First-principles data

[revPBE] WSiC2 (R3m), Ga substituting for Si, 25% Ga: DOS within ~0.4 eV of E_F = 0.328 states/eV per atom
[DFT (PBE)] orthorhombic ordered Ge0.5Si2.5C (Amm2, no. 38): DOS within ~0.4 eV of E_F = 0.171 states/eV per atom